[r2SCAN+rVV10] Cd2Hg2Sr (I4/mmm): ρ = 9.15 g/cc, decomposition energy ΔEd (compound minus competing phases) = 3 meV per atom, E_coh = 1.59 eV atom⁻¹, DOS(EF) = 0.45 per eV per atom
[DFT (r2SCAN)] AlGaYb (P-3m1): ρ = 7.25 g/cc, decomposition energy ΔEd (compound minus competing phases) = 28 meV per atom, E_coh = 3.37 eV atom⁻¹, DOS(EF) = 0.50 per eV per atom